Formula & Space group & System & Method & Remark & Result \\
\hline
OH-terminated amorphous SiO$_2$ (4.1 OH nm⁻²) & - & reaction O-H* + WCl5 → O-WCl4* + HCl at a full inhibitor layer of acetic acid (bound by AcOH + OH* → C2H3O2* + H2O; 3.4 per nm²), less one molecule per cell,, supercell area 1.45 nm², p$_{gas}$ = 10 Pa & transition-state theory on HSE06-D3(BJ)//r²SCAN+rVV10 & not checked against measurements; an unconfirmed saddle; one patch of a glass that a learned potential made; the slab has a lower form; with estimated vibrations & log₁₀ of the net reaction rate per surface site (s⁻¹) at 250 °C, side reactions ignored -0.9; log₁₀ of the net reaction rate per surface site (s⁻¹) at 400 °C, side reactions ignored -0.9; log₁₀ of the net reaction rate per surface site (s⁻¹) at 550 °C, side reactions ignored -0.9 \\
H/Si(111) at 1 ML coverage (one H atop each surface Si) & - & band of the torsion of CH3 bonded to C (mixed with the Hf-N stretch of N bonded to two C and Hf; torsion of CH3 bonded to N; one mode per cell) at the reacting site after the step Si-H* + Hf(NEtMe)4 → Si-Hf(NEtMe)3* + HNEtMe, computational cell 1.2 nm² in area & PBEsol & not checked against measurements; the product may have lower forms; rough, from few k-points & infrared intensity per cell, sum of the two in-plane polarizations 7.1 km/mol \\
Al(N(CH$_3$)$_2$)2Cl* → Al(N(CH$_3$)$_2$)2* + Cl* on the Al/Rh-terminated RhAl(110) surface & - & - & rev-vdW-DF2 & this method puts whole depositions too far uphill & ΔE of reaction with adsorbates at infinite separation 0.18 eV \\
SiClCH2CHCH2 dissociation into CH2CHCH2 and SiCl on the Ni-terminated (100) surface of δ-Ni2Si (lattice axes b < a < c) & - & - & optB88-vdW//rev-vdW-DF2 & not checked against measurements & ΔE of reaction with adsorbates at infinite separation 0.12 eV \\
gas-phase reaction InH2Me → InHMe + H & - & - & ωB97M-V//PBE0-D3(BJ) & not checked against measurements & BDE_298 302.2 kJ mol⁻¹; reaction free energy at 298 K and 1 bar 268 kJ mol⁻¹; reaction free energy at 500 K and 1 bar 243 kJ mol⁻¹; reaction free energy at 700 K and 1 bar 219 kJ mol⁻¹ \\
non-crystalline Si$_2$N$_2$O with functional groups at areal densities of 1.7 nm⁻² (NH$_2$), 3.4 nm⁻² (OH) and 3.4 nm⁻² (NH) & - & etch step (*NH)(*O)SiF2 + HCl(g) → (*O)SiClF2···*NH2 (HCl adding across the Si-N back bond; once the site has reacted with 1 HF), 1.18 nm² cell, at the silicon atom that initially has bonds of 1.58 and 1.60 Å to fluorine, 1.62 Å to oxygen and 1.68 Å to nitrogen & RPBE//r²SCAN+rVV10 & not checked against measurements; its edge-sharing tetrahedra may be unusually reactive; one patch of a glass that a learned potential made; one site of one small amorphous model; other bonds change too; the surface is metastable, as it has a lower form & relative energy of the product (separated reactants = 0) 0.24 eV \\
a free-standing (-111) film of 5 cation layers cut from monoclinic (P21/c) Hf0.5Zr0.5O2 & - & Hf and Zr in alternate planes, at +3% biaxial strain, bare & r²SCAN+rVV10 & not checked against measurements & surface energy (mean of both faces, relative to the equally strained crystal) 1.53 J/m^2; E − E$_{bulk}$(monoclinic P21/c, unstrained) 518.5 meV per cation; ΔE$_{bulk}$ of the parent crystal at the same strain vs. the strain-free m-phase (P21/c) 73.4 meV per cation; magnitude of the vacuum-level step across the film 0.01 eV \\
β-silicon nitride & - & nitrogen antisite on the silicon site (N$_{Si}$), net spin moment: 0 μB for charge -3, 1 μB for charge -4, metastable defect configuration for charge -3 & HISS & one charge is never the lowest (negative U); the same atoms are lower as another defect; an unsure charge correction; this method missed its lab check & (3−/4−) level relative to the valence band maximum 4.72 eV; (3−/4−) level's depth below the conduction band minimum 1.90 eV \\
a shorted capacitor of wurtzite Al0.67Sc0.33N (0001) between Ir-ended IrAl(001) electrodes & - & 8 cation planes thick, ordered alloy with zigzag chains of the rarer cation, CsCl-type IrAl strained to fit the film, abrupt single-domain model, at the interface that the polarization points away from & r²SCAN+rVV10 & not checked against measurements; the electrode is strained by up to 5.7% & number of contacts per unit area between film N and electrode Ir atoms 12.1 per nm²; shortest N(film)–Ir(electrode) distance 2.04 angstrom; average N(film)–Ir(electrode) contact distance 2.14 angstrom; number of contacts per unit area between film Sc and electrode Ir atoms 12.1 per nm²; shortest Sc(film)–Ir(electrode) distance 2.69 angstrom; average Sc(film)–Ir(electrode) contact distance 3.10 angstrom \\
bare (110) face of molybdenum & - & reaction [C5H7O2]* + Mo(NMe2)4 → NMe2* + [C5H7O2]Mo(NMe2)3* (Mo(NMe2)4 = tetrakis(dimethylamido)molybdenum) at a full inhibitor layer of acetylacetone (enol) (bound by Hacac → C5H7O2* + ½ H2; 3.3 per nm²), less one molecule per cell,, supercell area 1.54 nm², p$_{gas}$ = 10 Pa & transition-state theory on rev-vdW-DF2//r²SCAN+rVV10 & not checked against measurements; an unconfirmed saddle; the product can fall back, so it assumes a further step that takes 1 s; the reference layer relaxed to a lower form; with estimated vibrations & log₁₀ of the net reaction rate per surface site (s⁻¹) at 150 °C, side reactions ignored -42.4; log₁₀ of the net reaction rate per surface site (s⁻¹) at 250 °C, side reactions ignored -37.6; log₁₀ of the net reaction rate per surface site (s⁻¹) at 350 °C, side reactions ignored -34.4 \\
CH$_2$CC(a) → CHCC(a) + H(a) on the Co(0001) facet & - & - & rev-vdW-DF2 & not checked against measurements & ΔE of reaction with adsorbates at infinite separation 0.12 eV \\
bare Si(001)-2×1 slab with Ge substituted for all Si in the three topmost layers & - & reaction Si2H6(g) → SiH3* + SiH3* (dissociative adsorption; the two halves go to the two atoms of one dimer) at whichever two nearby dimer atoms give the lowest path (bare Ge and bare Ge), slab model with a 2.36 nm² lateral cell & r²SCAN+rVV10 & not checked against measurements & adsorption energy before reaction (negative if bound) -0.55 eV; product energy referenced to the separated reactants -1.94 eV \\
otherwise uncovered (10$\bar{1}$0) surface of In$_{0.25}$Ga$_{0.75}$N & - & reaction CH3* + H* → CH4(g) (recombinative desorption) at two bonded surface atoms (Ga-CH3 and N-H), slab model with a 1.39 nm² lateral cell & r²SCAN+rVV10 & one random arrangement of the alloy & ZPE contribution to the activation energy -0.14 eV; zero-point vibrational energy (ZPVE) correction to the reaction energy for forming the separated products -0.07 eV \\
the gas-phase dissociative ionization e⁻ + GaHFCl → GaHF + Cl⁺ + 2 e⁻ & - & - & B2GP-PLYP-D3(BJ)//ωB97X-D3(BJ) & not checked against measurements & 0 K thermochemical threshold energy 17.21 eV \\
reaction 3 Al(CH3CH(CH2)CH3)3(g) + Sc(N(CH3)2)3(g) → Al3Sc(s) + 9/2 CH3CH(CH3)CH3(g) + 9/2 CH3C(CH2)CH3(g) + 3 CH3NCH2(g) + 3/2 H2(g) & - & - & ωB97M(2) with measured sublimation enthalpies and rev-vdW-DF2's formation energy of the solid & the same calculation in ωB97M-V missed its lab check & reaction enthalpy ΔH at T = 298 K 2.47 eV \\
asymmetric 75° grain boundary (1 -4 2)/(-1 0 6) in L10 TiAl & - & - & PBEsol & not checked against measurements; sensitive to the k-points & GBE 1.3 J/m^2 \\
a-InGaZnO$_4$ (low density, 5.24 g/cc) & - & O atom (bonded to 1 In, 1 Ga and 1 Zn; 3.01 Å from the defect) at an O vacancy holding two H (charge 0; as two H on metals; the missing O was bonded to 2 In and 1 Ga; nearest metals Ga at 1.8 Å, In at 2.3 Å, In at 2.4 Å, Ga at 3.2 Å and Ga at 3.4 Å) & HSE06 on r²SCAN geometries & such values missed their lab check; a learned potential made the glass & oxygen-17 quadrupolar coupling C_Q 5.59 MHz \\
a free-standing (001) film of 6 cation layers cut from tetragonal (P42/nmc) ZrO2 & - & indexed on a 3.6 × 3.6 × 5.2 Å cell, with 2 × (O replaced by 2 F) on each face per 26 Å² cell & LDA on r²SCAN+rVV10 geometries & not checked against measurements & energy of the parent bulk crystal relative to the bulk monoclinic (P21/c) phase 54.7 meV per cation \\
bare RuAl(110) & - & surface Al atom (bonded to 6 Ru and 4 Al, and to Br of the adsorbate; 0.1 Å below the adsorbate-free surface's top heavy atom) beside reacted HBr (split into Br (on Al and Ru) and H (on Ru)), coverage 1.00 per nm² & PBEsol ΔSCF on r²SCAN+rVV10 geometries & its lab check passed, but had no case like this; other products may be lower & binding energy offset of the aluminum 2p3/2 photoemission peak from the substrate's own peak 0.83 eV \\
symmetric TiN(001)/a-Al$_2$O$_3$/TiN(001) capacitor structure & - & heterointerface 2 & LAK & one small model of the interface; the same calculation in HSE06 failed its lab check on electron barriers & energy separation of the Fermi level above the oxide valence band maximum 3.73 eV \\
cubic calcium fluoride & Fm$\bar{3}$m, #225 & fluorite structure, (001)[110] shear, other stress components relaxed & r2SCAN & - & minimum eigenvalue of the acoustic tensor at 14% shear strain 24.0 GPa; minimum eigenvalue of the acoustic tensor at 17.5% shear strain 18.7 GPa \\
hexagonal gallium nitride & P6$_3$mc, #186 & wurtzite, uniaxial tension along [0001], all other stress components relaxed & r2SCAN & - & ΔV/V$_0$ at 1% tensile strain 0.6 %; ΔV/V$_0$ at 2.5% tensile strain 1.6 %; ΔV/V$_0$ at 5% tensile strain 3.3 %; ΔV/V$_0$ at 7.5% tensile strain 5.2 %; ΔV/V$_0$ at 10% tensile strain 7.3 %; ΔV/V$_0$ at 12.5% tensile strain 9.6 % \\
CCCCC adsorbate on Rh(211) & - & - & rev-vdW-DF2 & - & closest C(ads)–Rh(surf) contact 1.97 angstrom; longest C-C bond length in the adsorbate 1.47 angstrom \\
gaseous Hf(NCO)⁺ & - & singlet, cation of: (isocyanato)hafnium & ωB97X-D3(BJ) & - & Hf–N separation 1.894 angstrom \\